DFT results

According to ωB97X-D3(BJ), gaseous La(SH)3⁻ (doublet, anion of: tris(sulfanyl)lanthanum) has a shortest distance from the central lanthanum atom to a ligand sulfur atom of 2.749 angstrom, a maximum centre-to-ligand La–S distance of 2.760 angstrom, a smallest S–La–S bond angle of 110 ° and a largest ∠S–La–S of 121 °.